Simulation summary

- orthorhombic ordered Mg0.5Cd0.5Sb2 (F222), temperature: 600, bands: hse06, doping: 19: Boltzmann transport with scattering in proportion to the density of states (r2SCAN's bands fitted to HSE06's, with spin-orbit coupling) S (n_e = 10¹⁹ cm⁻³, T = 600 K, τ⁻¹ ∝ DOS) -156 uV/K, S (p = 10¹⁹ cm⁻³, T = 600 K, 1/τ ∝ DOS) 260 uV/K
- hexagonal GeSb2Te4, temperature: 600, bands: hse06, doping: 19: Boltzmann transport with scattering in proportion to the density of states (r2SCAN's bands fitted to HSE06's, with spin-orbit coupling) S (n_e = 10¹⁹ cm⁻³, T = 600 K, τ⁻¹ ∝ DOS) -109 uV/K, S (p = 10¹⁹ cm⁻³, T = 600 K, 1/τ ∝ DOS) 91 uV/K
- tetragonal CuAuGaAlTe4 (I-4), temperature: 600, bands: hse06, doping: 19: Boltzmann transport with scattering in proportion to the density of states (r2SCAN's bands fitted to HSE06's, with spin-orbit coupling) S (n_e = 10¹⁹ cm⁻³, T = 600 K, τ⁻¹ ∝ DOS) -85 uV/K, S (p = 10¹⁹ cm⁻³, T = 600 K, 1/τ ∝ DOS) 195 uV/K
- orthorhombic AgInS2, temperature: 600, bands: hse06, doping: 19: Boltzmann transport with scattering in proportion to the density of states (r2SCAN's bands fitted to HSE06's, with spin-orbit coupling) S (n_e = 10¹⁹ cm⁻³, T = 600 K, τ⁻¹ ∝ DOS) -124 uV/K, S (p = 10¹⁹ cm⁻³, T = 600 K, 1/τ ∝ DOS) 364 uV/K
- tetragonal Cu3HgZn2GaSiTe8 (P-4), temperature: 600, bands: hse06, doping: 19: Boltzmann transport with scattering in proportion to the density of states (r2SCAN's bands fitted to HSE06's, with spin-orbit coupling) S (n_e = 10¹⁹ cm⁻³, T = 600 K, τ⁻¹ ∝ DOS) -133 uV/K, S (p = 10¹⁹ cm⁻³, T = 600 K, 1/τ ∝ DOS) 282 uV/K
- RbCu2VTe4 (Ama2), temperature: 600, bands: hse06, doping: 19: Boltzmann transport with scattering in proportion to the density of states (r2SCAN's bands fitted to HSE06's, with spin-orbit coupling) S (n_e = 10¹⁹ cm⁻³, T = 600 K, τ⁻¹ ∝ DOS) -409 uV/K, S (p = 10¹⁹ cm⁻³, T = 600 K, 1/τ ∝ DOS) 342 uV/K
- tetragonal Sr4PtAs2 (I-42d), temperature: 600, bands: hse06, doping: 19: Boltzmann transport with scattering in proportion to the density of states (r2SCAN's bands fitted to HSE06's, with spin-orbit coupling) S (n_e = 10¹⁹ cm⁻³, T = 600 K, τ⁻¹ ∝ DOS) -490 uV/K, S (p = 10¹⁹ cm⁻³, T = 600 K, 1/τ ∝ DOS) 441 uV/K
- BiRhTe (P213), temperature: 600, bands: hse06, doping: 19: Boltzmann transport with scattering in proportion to the density of states (r2SCAN's bands fitted to HSE06's, without spin-orbit coupling) S (n_e = 10¹⁹ cm⁻³, T = 600 K, τ⁻¹ ∝ DOS) -94 uV/K, S (p = 10¹⁹ cm⁻³, T = 600 K, 1/τ ∝ DOS) 311 uV/K
- ZnPbP8 (P4/nmm), temperature: 600, doping: 19: scattering in proportion to the density of states in r2SCAN with spin-orbit coupling S (n_e = 10¹⁹ cm⁻³, T = 600 K, τ⁻¹ ∝ DOS) -119 uV/K, S (p = 10¹⁹ cm⁻³, T = 600 K, 1/τ ∝ DOS) -174 uV/K
- hexagonal Ba3AsN (P63/mmc), temperature: 600, bands: hse06, doping: 19: Boltzmann transport with scattering in proportion to the density of states (r2SCAN's bands fitted to HSE06's, with spin-orbit coupling) S (n_e = 10¹⁹ cm⁻³, T = 600 K, τ⁻¹ ∝ DOS) -275 uV/K, S (p = 10¹⁹ cm⁻³, T = 600 K, 1/τ ∝ DOS) 189 uV/K
- tetragonal CuAu3Ga2Al2Te8 (P-4), temperature: 600, bands: hse06, doping: 19: Boltzmann transport with scattering in proportion to the density of states (r2SCAN's bands fitted to HSE06's, with spin-orbit coupling) S (n_e = 10¹⁹ cm⁻³, T = 600 K, τ⁻¹ ∝ DOS) -50 uV/K, S (p = 10¹⁹ cm⁻³, T = 600 K, 1/τ ∝ DOS) 249 uV/K
- CdSb2 (I4122), temperature: 600, bands: hse06, doping: 19: Boltzmann transport with scattering in proportion to the density of states (r2SCAN's bands fitted to HSE06's, with spin-orbit coupling) S (n_e = 10¹⁹ cm⁻³, T = 600 K, τ⁻¹ ∝ DOS) -122 uV/K, S (p = 10¹⁹ cm⁻³, T = 600 K, 1/τ ∝ DOS) 178 uV/K